{"compound": "(101) tetragonal Rb2TeCl2Br4 surface", "space_group": "#87", "system": "d_slab = 12.2 Å", "method": "r2SCAN", "valence band maximum below the vacuum level [eV]": 6.27}
{"compound": "(11-20) trigonal ULa2O6 surface", "space_group": "#164", "system": "d_slab = 7.8 Å", "method": "MGGAC", "valence band maximum below the vacuum level [eV]": 4.97}